Calculations on the (F_O + N_O) complex in cubic Sc₂O₃ (charge 0, atom: N with 4 Sc at 2.03 to 2.10 Å, part of the defect) with PBEsol ΔSCF on r2SCAN geometries (remark: such values missed their lab check) yield a core-level N 1s binding-energy shift (relative to N on O's site at charge -1) of 0.33 eV.

Calculations on the second transition state in the aqueous cleavage of the Si-O bond of Si(OSiH3)3-OH (a cluster model of SiO2) by HO2⁻ (keeping its O-O bond) (3 further explicit waters, etchant at 1 mol/L, associative path; at this point: H transfer) with ωB97M-V/SMD//B3LYP-D4 yield a Si-O Wiberg bond order (bond to the leaving group) of 0.39, an intrinsic atomic orbital charge on the central Si of 1.85 e and an intrinsic atomic orbital charge on the leaving O of -0.75 e.

With r2SCAN+rVV10//rev-vdW-DF2, we obtain for reaction of adsorbed Ni(tmeda)Cl₂ with adsorbed AlI₂ to give adsorbed Ni(tmeda)Cl and adsorbed AlClI₂ on Al-terminated NiAl(100) (tmeda: tetramethylethylenediamine) (remark: the same calculation in rev-vdW-DF2 missed its lab check; an adsorbate has partly split; the barrier may be far too high, as the path may not begin at the reactant's lowest pose; only an estimate, as no saddle converged; further bonds break past the saddle) an activation barrier from the separately adsorbed reactants of 1.24 eV.

With r²SCAN, we obtain for an O atom (bonded to 3 Ga; 3.20 Å from the defect) at an O vacancy holding two H (charge +2; as one H on metal and a hydroxyl; the missing O was bonded to 3 Ga; nearest metals Ga at 1.8 Å, Ga at 1.9 Å, Ga at 2.3 Å, Ga at 3.0 Å and Ga at 3.7 Å) in Ga₂O₃ (amorphous) (remark: not checked against measurements; a learned potential made the glass; without the cell's charged background, about 0.2 eV higher per unit of positive charge; with the core hole its sign may differ) an initial-state O 1s binding-energy shift (relative to its element's mean in the defect-free film) of -0.10 eV and an initial-state O 1s binding-energy shift (relative to the same atom without the defect) of 0.13 eV.

Calculations on Ru on Ga's site in zinc-blende GaAs [F-43m] (in its lowest form at each charge) with r²SCAN (remark: the spin is unsure) yield a lowest principal value of the elastic dipole (positive if it expands the crystal) (charge -1, Fermi level at the valence band top) of -4.8 eV, a middle principal value of the elastic dipole (positive if it expands the crystal) (charge -1, Fermi level at the valence band top) of 1.5 eV and a highest principal value of the elastic dipole (positive if it expands the crystal) (charge -1, Fermi level at the valence band top) of 1.5 eV.

Calculations on the second transition state in the aqueous cleavage of the Si-Si bond of Si(OH)-Si at a corner of a ten-atom cage cut from silicon and capped with H, as on a (111) face (a cluster model of silicon) by water (helped by NH3) (3 further explicit waters, etchant at 1 mol/L, direct path with no adduct; at this point: H transfer) with ωB97M-V/SMD//B3LYP-D4 yield an intrinsic atomic orbital charge on the central Si of 1.08 e and an intrinsic atomic orbital charge on the leaving Si of -0.10 e.

Calculations on the band of the C-H stretch of CH2 bonded to Al and C (the lower in wavenumber of 2 such; one mode per cell) at the reacting site after the step O-H* + AlEt3 → O-AlEt2* + C2H6 on hydroxylated monoclinic HfO₂(1̄11) slab carrying 2.3 bridging and 2.3 terminal OH groups per square nanometer (1.3 nm² per periodic cell) with PBEsol (remark: such values missed their lab check in r2SCAN+rVV10; the product may have lower forms) yield a harmonic wavenumber of 2854 cm-1.

With r²SCAN, we obtain for the (100) surface of TiSi [Pnma] (FeB-type structure, axes b < c < a, 19.5 Å slab, with a stepped cut in a cell of 4.99 × 7.26 Å, on one of the slab's two faces, for the Ti atom 0.90 Å below the outermost atom) (remark: r2SCAN probably overstates the clean faces' magnetism) a Bader charge of 1.28 e, a shortest Ti-Si distance of 2.522 Å and an atomic magnetic moment of 0.40 μB.

Calculations on [Cd(C₄H₅O₆)(H₂O)₆]+ in water (capped trigonal prismatic, singlet, ligand bound by 1 carboxyl O, protonated at alcohol O ×2 and carboxyl O; ligand, in any protonation state: L-tartrate) with B3LYP-D4/C-PCM with no outer waters yield a O-H bond length of the most positive H of 0.978 Å, a zero-point energy of 655.1 kJ/mol and a coordination number of Cd of 7.

With rev-vdW-DF2//r2SCAN+rVV10, we obtain for the reaction SiH4(g) → SiH3* + H* (dissociative adsorption) at the two atoms of one dimer (bare Ge and bare Ge) on adsorbate-free Si(001)-(2×1) surface whose three outermost layers are germanium (in-plane supercell area 2.36 nm²) (remark: not checked against measurements) an adsorption energy before reaction (negative if bound) of -0.33 eV and a reaction energy (from the separated reactants to the product) of -1.11 eV.

With PBEsol, we obtain for a cluster of 5 Fe atoms on the bare RuO₂(110) surface (lowest-energy 3D or upright configuration) (remark: the slab's magnetism may be an artefact) a shortest Fe-Fe distance within the cluster of 2.30 Å, a shortest distance to a surface O atom of 1.85 Å, a net Bader charge on the cluster of 2.42 e, a net Hirshfeld spin moment on the cluster of 13.5 μB and an adhesion energy against the free cluster frozen in this shape (positive if bound) of 10.85 eV.

With HISS, we obtain for V_As near the Al₂O₃/InAs(001) interface (In-terminated InAs) (2.0 Å into the InAs from interface 1, its upper cation-terminated (001) face against Al₂O₃) (remark: one site in one model; one charge is only metastable; includes a wider rearrangement of the stack; the same calculation in HSE06 missed its lab check) a transition level above valence band of InAs (-2/-3) of 1.35 eV.

Calculations on the point defect Tc_Si in β-Si₃N₄ [P6₃/m, no. 176] (charge +1, spin 1, about Cs symmetry, nucleus: Si with 4 N at 1.71 to 1.75 Å, 2.95 Å from the atom with the most spin) with HSE06 (remark: the isotropic part lacks core polarization) yield a principal ²⁹Si hyperfine value (smallest in size) of -14.8 MHz, a principal ²⁹Si hyperfine value (middle in size) of -15.2 MHz and a principal ²⁹Si hyperfine value (largest in size) of -19.1 MHz.

With binary-encounter-Bethe (BEB) theory on G0W0 levels//ωB97X-D3(BJ), we obtain for gaseous SiH2FBr (name: bromofluorosilane) (remark: this method missed its lab check) a peak total electron-impact ionization cross section of 8.53 Å².

Calculations on a 4-atom bismuth cluster adsorbed on θ-TaN(0001) whose next N sites are all filled by NH (lowest-energy geometry found, no chemical reaction with the support) with r2SCAN+rVV10 (remark: this method missed its lab check; the intact adatom is only metastable; the program warned about an electronic state; the slab's magnetism may be an artefact; an idealized termination) yield a binding energy per atom against isolated adatoms (positive if bound) of 1.71 eV and an energy to detach one atom as an isolated adatom of 2.89 eV.

With transition-state theory with Eckart tunneling on ωB97M-V//ωB97X-D3(BJ), we obtain for the gas-phase reaction HfCl₂F₂ + HF → HfClF₃ + HCl (remark: this method missed its lab check on rates; overstated, as the saddle lies below the reactants) a log10 of the reaction probability per collision (100 °C, high-pressure limit) of -2.7, a log10 of the reaction probability per collision (200 °C, high-pressure limit) of -2.9, a log10 of the reaction probability per collision (300 °C, high-pressure limit) of -3.1 and a log10 of the reaction probability per collision (400 °C, high-pressure limit) of -3.2.